DFT results

According to PW91, a neutral Vac_Cd center in cubic spinel CdIn₂O₄ (28-atom simulation cell, with respect to the elemental phases) (remark: doubtful: it includes the strain energy of another functional's geometry) has a defect formation enthalpy ΔHf of 5.63 eV.

At the PBEsol level, a neutral Vac_Au center in fluorite-type AuAl₂ (gold-rich, 24 atoms/cell) shows a defect formation enthalpy ΔHf of 3.07 eV.

At the r²SCAN level, a neutral Mg_Cd center in MgCdSSe (space group P3m1) (36-atom simulation cell, with respect to the elemental phases) shows a defect formation enthalpy ΔHf of -1.54 eV.

According to PBE, a neutral Vac_Li center (next to 8 Li) in cubic Li₃Sb (lithium-rich, 64 atoms/cell) (remark: doubtful: it includes the strain energy of another functional's geometry) has a defect formation enthalpy ΔHf of 0.78 eV.

According to r²SCAN, a neutral O interstitial in Na2AuSn (space group F-43m) (32-atom cell, from the pure elements) (remark: doubtful: it includes the strain energy of another functional's geometry) has a defect formation enthalpy ΔHf of -1.90 eV.

At the PET-OMAD-S (machine-learned potential) level, a neutral Ti-on-Ga antisite in Ti4GaAlC2 (space group P-6m2) (32-atom cell, from the pure elements) shows a defect formation enthalpy ΔHf of 1.29 eV.

According to PBEsol, a neutral Ni_Fe center (next to 4 Ni and 8 Pt) in Fe₂Pt₃Ni₃ (space group P4̄m2) ((001) biaxial strain ε = -2%, 32-atom cell, relative to the pure elements) has a defect formation enthalpy ΔHf of 0.13 eV.

At the PBE level, a neutral Sᵢ center in CdZnSSe (space group P3m1) (36-atom simulation cell, with respect to the elemental phases) shows a defect formation enthalpy ΔHf of 1.01 eV.

According to PBE, a neutral Vac_C center in Ti₂CN (space group R3̄m) (28-atom simulation cell, with respect to the elemental phases) has a defect formation enthalpy ΔHf of 0.80 eV.

At the PW91 level, a neutral Ga-on-Sb antisite in zinc-blende GaSb (space group F-43m) (32-atom cell, Ga-rich) (remark: doubtful: it includes the strain energy of another functional's geometry) shows a defect formation enthalpy ΔHf of 0.77 eV.

At the PBE level, a neutral P vacancy in zinc-blende AlP (space group F-43m) (54-atom cell, Al-rich) (remark: doubtful) shows a defect formation enthalpy ΔHf of 2.85 eV.

According to PBE+D3(BJ), a neutral Clᵢ center in Zn₂NCl (space group P3m1) (+2% biaxial strain in the (0001) plane of the ordered structure, 36-atom supercell, referenced to the pure elements) has a defect formation enthalpy ΔHf of 0.53 eV.